Computed values

Within r²SCAN ΔSCF on r²SCAN+rVV10 geometries, a surface Zr atom (bonded to 6 O, and to O of the adsorbate; 1.3 Å below the adsorbate-free surface's top heavy atom) beside intact adsorbed EtOH on pristine (1̄11) facet of m-ZrO₂ (coverage 0.75 per nm²) (remark: its lab check passed, but had no case like this; its calibration, in a metal, may not carry over; less sure for a transition metal in a compound) is found to have a Zr 3d5/2 BE (vs. E_vac of the adsorbate-free surface, one-point calibration to experiment) of 186.78 eV.